Calculated properties

| compound | space group | functional | ⟨d⟩ from the In site to its 4 NNs [Å] |
|---|---|---|---|
| monoclinic Al2InBN4 | Pm, No. 6 | PBE | 2.086 |
| monoclinic Al4In2PAs5 | Cm, No. 8 | PBEsol | 2.589 |
| In3Al3As3Bi2Sb | Cm | PBE | 2.789 |
| ScInO3 | Cc | PBEsol | 2.160 |
| monoclinic ordered InP0.5As0.25Sb0.25 | Cm, No. 8 | PBEsol | 2.640 |
| monoclinic AlIn6Sb7 | Cm, No. 8 | PBE | 2.867 |
| In3PAsSb | Cm | PBEsol | 2.670 |
| monoclinic ordered In0.5Al1.5BN3 | Cm, No. 8 | rev-vdW-DF2 | 2.153 |
| monoclinic In6P4SbAs | Cm, No. 8 | PBEsol | 2.608 |
| monoclinic ordered In0.375Al0.625N | Pm, No. 6 | PBEsol | 2.115 |
| monoclinic ordered Ga0.75In0.25As0.75Sb0.25 | Cm, No. 8 | r2SCAN | 2.671 |
| Rb6InAlO6 | Cm | PBE | 2.110 |